Computed values

HSE12s run on IrRuMnNb (F-43m), biaxially strained by +1% in the (111) plane finished: net spin moment = 1.24 Bohr magnetons per atom
HSE06 run on Ru2TbB2 (I4/mmm), uniaxial strain ∥ [110]: -1.5% finished: net spin moment = 1.23 Bohr magnetons per atom
HSE06 run on full-Heusler SnCo2Sc, under an applied pressure of 5 GPa finished: net spin moment = 0.72 Bohr magnetons per atom; vs experiment: SnCo2Sc (Fm-3m) at ambient pressure: saturation moment per atom = 0.255 μB (at 4.2 or 5 K)
BEEF-vdW run on Mn2OSe (Fdd2) finished: net spin moment = 0.00 Bohr magnetons per atom